First-principles data

wurtzite gallium(III) nitride, interstitial Al atom (Al_i) | G0W0@r2SCAN + r2SCAN relaxation energies (remark: a lower state may be missing; an unsure finite-size correction; the host's gap may be too narrow; not converged with the cell's size; not checked against measurements) | transition level above valence band (+3/+1): 2.49 eV
Cl substituting for Co at the coincidence interface of B20 CoSi(001) with Ta-terminated WC-type TaN(0001), most stable site, one solute atom per 1.54 nm², matched at 8:21 surface cells, rotated by 0°, TaN strained by -0.5% and -1.5% | r2SCAN meta-GGA (remark: an idealized interface, with no sites tried inside the TaN; the host has moments that may be an artifact; the interface was relaxed in a higher electronic state) | shortest Cl-Si distance from the solute: 2.27 Å | shortest Cl-Ta distance from the solute: 2.33 Å | shortest Cl-Co distance from the solute: 2.39 Å | shortest Cl-N distance from the solute: 2.99 Å | Bader charge of the Cl solute: -0.99 e | Voronoi volume of the Cl solute: 13.5 Å³